Simulation summary

| Crystal | Case | Method | Remark | Result |
|---|---|---|---|---|
| O vacancy with added N near the amorphous HfO2/amorphous In3GaZn2O8 interface | 6.4 Å deep in a-In3GaZn2O8, measured from interface 1 | TASK | one site in one model; the glass itself may hold the carrier; the defect moves or rebonds away from this site; includes a wider rearrangement of the stack; its depth differs with its charge; the same calculation in HSE06 missed its lab check | (+5/+4) charge transition level above the VBM of amorphous In3GaZn2O8 0.28 eV; (+4/+2) charge transition level above the VBM of amorphous In3GaZn2O8 0.32 eV |
| interstitial O near the interface of amorphous Al2O3 on amorphous In3GaZn2O8 | 6.2 Å into the amorphous In3GaZn2O8 from interface 2, bonded to 1 In + 2 O at charge +2, bonded to 2 In + 1 Zn at charge -2 | HISS | one site in one model; a metastable level in HSE06; the same calculation in HSE06 missed its lab check | (+1/0) charge transition level above the VBM of amorphous In3GaZn2O8 1.54 eV |